3R-WS2 (R3m, no. 160), Sb atom occupying a S lattice site (Sb(S)) (site 1 of 2), dopant: Sb, 7.14%
functional: PW91
remark: doubtful
theoretical largest spacing between adjacent energy levels near the Fermi level: 0.945 eV
experimental value: undoped WS2 (3R, R3m): optical gap = 2.07 eV

SnRh2 (Pnma, no. 62), Al atom occupying a Sn lattice site (Al(Sn)), 1 in every 8 substituted
functional: GGA-PBEsol
DOS near E_F (about ±0.4 eV): 0.730 states/eV per atom

AlGa3P2As2 (R3m, no. 160), neutral interstitial P (P(i)), relative to the pure elements, supercell of 32 atoms
functional: GGA-PBE
defect formation energy: 3.2 eV

Pb2Ba3Ge7 (C2/m, no. 12)
functional: GGA-PBE
mean atomic volume: 28 Å^3/atom

HfTaN2 (P-6m2)
functional: PET-OMAD-S (machine-learned potential)
mean atomic volume: 11 Å^3/atom

Ni2IrCoTi4Si4 (Pm, no. 6)
functional: GGA-PBEsol
remark: doubtful: it includes the strain energy of another functional's geometry
energy relative to the composition-weighted average of Ti2IrNiSi2 and Ti2CoNiSi2 in their P21/m forms: 2.283 meV/atom

HfBa2O4 (I4/mmm, no. 139), (001) face, 20.4 Å slab
functional: MS2
ionization potential (IP): 3.7 eV

AlGa3In4N8 (P3m1, no. 156), Sn atom occupying an In lattice site (Sn(In)) (site 2 of 4), 1 in every 12 substituted
functional: MACE-MPA-0 (machine-learned potential)
substitution energy: 0.2 eV

In5P2AsSb2 (Cm, no. 8), (010) face, 4.4 Å slab
functional: r²SCAN
mean nearest-neighbour (NN) spacing: 2.572 Å
z_max − z_min of the slab's atomic positions: 3.650 Å
shortest interatomic contact: 2.492 Å

RuZrO4 (Cmmm, no. 65), Bi atom occupying a Ru lattice site (Bi(Ru)), 1 in every 4 substituted
functional: LDA
remark: doubtful: it includes the strain energy of another functional's geometry
substitution energy: -0.2 eV

Zr6Co4GeSi5 (Cm), neutral Si interstitial, 48-atom cell, from the pure elements
functional: GGA-PBEsol
defect formation energy: 0.9 eV

PdIrSi2 (Pmn21, no. 31), (100) face, 5.3 Å slab
functional: GGA-PBE
E_vac − E_F: 4.8 eV

Ga2SSe, freestanding sheet
functional: r²SCAN
a: 3.682 Å
mean nearest-neighbour (NN) spacing: 2.399 Å
z_max − z_min of the atomic positions: 4.660 Å
average distance between S and its 3 nearest neighbours: 2.361 Å

ScInN2, (010) film, about 9 Å thick
functional: GGA-PBEsol
electron affinity (EA): 2.8 eV

hcp Ag (P63/mmc, no. 194)
functional: r²SCAN
DOS near E_F (about ±0.2 eV): 0.274 states/eV per atom
mean magnitude of the group velocity on the Fermi surface: 13.94 10⁵ m/s

Sc2Ge2S5 (P-3m1, no. 164), freestanding sheet, 1L
functional: r²SCAN+rVV10
ionization potential (IP): 6.2 eV

AlW3C2 (P63/mmc, no. 194), Ga atom occupying an Al lattice site (Ga(Al)), dopant: Ga, 16.7%
functional: LDA
a: 3.031 Å
unit-cell parameter c: 18.34 Å
average bond length at the dopant site (12 nearest neighbors): 2.894 Å
volumetric strain based on volume per atom: -0.187 %

β-tin Si (I41/amd), (110) surface, 16.9 Å film
functional: GGA-PBEsol
surface energy: 1.4 J m⁻²
experimental value: Si (Fd-3m): surface energy = 1.81 J/m² (single crystal, (110) face, double cantilever beam)

PdSeS (P21/c, no. 14), Sb atom occupying a S lattice site (Sb(S)), 1 in every 8 substituted
functional: r²SCAN+rVV10
a: 5.739 Å
b-axis lattice constant: 5.829 Å
unit-cell parameter c: 7.190 Å
average bond length at the dopant site (3 nearest neighbors): 2.538 Å
volumetric strain based on volume per atom: -2.435 %

AlGaO3 (R3m, no. 160), freestanding sheet, N = 2 layers
functional: PET-OMAD-S+D3(BJ) (machine-learned potential)
remark: doubtful: the reference from which the result counts may be unsound
energy of cleavage: 1.3 J m⁻²

RbCsH4P2O8 (Pm, no. 6)
functional: GGA-PBEsol
remark: doubtful: it includes the strain energy of another functional's geometry
energy relative to the composition-weighted average of RbH2PO4 and CsH2PO4 in their P21/m forms: 1.964 meV/atom

Ag3LiO2 (Ibam, no. 72), neutral interstitial O (O(i)), relative to the pure elements, supercell of 24 atoms
functional: MACE-MPA-0 (machine-learned potential)
defect formation energy: 0.7 eV

BiScSSeTe, neutral antisite Te on the S sublattice (Te(S)) (next to 2 Bi and 4 Sc) in a sheet, simulation box of 20 atoms
functional: LDA
z_max − z_min of the atomic positions: 6.804 Å
average displacement of first-nearest-neighbor atoms away from the defect site: 0.142 Å
largest displacement of a host atom: 0.260 Å

Al2Ga4N3As3 (P3m1, no. 156), In atom occupying a Ga lattice site (In(Ga)) (site 3 of 4), 1 in every 12 substituted
functional: r²SCAN
DOS near E_F (about ±0.4 eV): 0.067 states/eV per atom